DFT results

formula	system	functional	remark	quadrupole coupling C_Q of ¹⁷O [MHz]	field-gradient asymmetry η
a-InZnO (In:Zn = 1:5)	O atom (bonded to 1 In and 3 Zn; 2.87 Å from the defect) at an O vacancy holding one H (charge -1; as H on metal; the missing O was bonded to 4 Zn; nearest metals Zn at 1.8 Å, Zn at 1.9 Å, Zn at 2.4 Å, Zn at 2.6 Å and Zn at 3.2 Å)	r2SCAN	such values missed their lab check; a learned potential made the glass; it may ionize in a larger cell; metals trap two of the electrons, and in HSE06 such forms are almost never as stable as charge +1	2.91	0.25
a-InGaZnO4 (cooling rate 3 K/ps)	O atom (bonded to 1 In, 1 Ga and 2 Zn; 2.81 Å from the defect) at interstitial H (charge +1; as a hydroxyl; nearest metals Zn at 2.5 Å, Zn at 2.6 Å, In at 2.7 Å, Zn at 2.9 Å and Zn at 3.0 Å)	r2SCAN	such values missed their lab check; a learned potential made the glass	-2.07	0.58